crystal	symmetry	case	method	remark	result
Tl<sub>2</sub>Pb<sub>2</sub>OsO<sub>6</sub>	C2/m, No. 12	-	DFT (r2SCAN)	-	Os quadrupolar coupling magnitude 98.9 MHz; max. NQR freq. (Os) 49.5 MHz
La<sub>3</sub>YS<sub>6</sub>	R-3, No. 148	p-type conduction	HSE06 + spin-orbit coupling	-	(S²σ/τ)_max at T = 600 K 14 ×10¹⁰ W/(m K² s); (S²σ/τ)_max at T = 900 K 17 ×10¹⁰ W/(m K² s)
AlN	Fm-3m	Al on N's site	r2SCAN with HSE06 band edges	further charges may be stable	number of unpaired electrons per defect of charge +2 0.00
strontium germanate	P-1, No. 2	C at the O position, Wyckoff 2i, at 0.31 0.63 0.67 in direct coordinates	r2SCAN with HSE06 band edges	-	transition level ε(0/-) measured from the VBM 2.99 eV; transition level ε(0/-) measured down from the CBM 2.26 eV